Li2TiN2 (space group Ibca), (121) surface
functional: r²SCAN
γ_surf: 1.76 J m-2

D0c Pt₃Al
functional: r²SCAN
B_0: 240 GPa

cerium thorium oxide CeThO₄ (space group P6₃mc)
functional: r2SCAN+rVV10
net magnetic moment μ: 0.00 Bohr magnetons per atom

hafnium niobium nitride Hf₇Nb₂N₉ (space group Fm3̄m)
functional: r²SCAN
volume per atom: 11.4 Å^3/atom

ordered Mg₀.₅Cd₀.₅BeS₂ (space group P2₁), S-site P
functional: the study of a defect in HSE06 (with r2SCAN's lattice and size correction)
donor level below the CBM (HSE06): 2.84 eV
defect acceptor ionization energy E_A − E_V calculated with HSE06: 1.35 eV
deepest defect level from the nearest band edge (HSE06): 1.35 eV

lithium aluminum nitride LiAlN (space group P3̄m1), (0001) slab
functional: r²SCAN
γ_surf: 0.30 J m-2

lutetium nickel boride LuNi₃B₂ (space group Cmmm), (023) slab, no spin
functional: r²SCAN
γ_surf: 2.31 J m-2

La2Y3Ni10Rh2 (space group Imm2)
functional: PBEsol
formation enthalpy: -0.40 eV per atom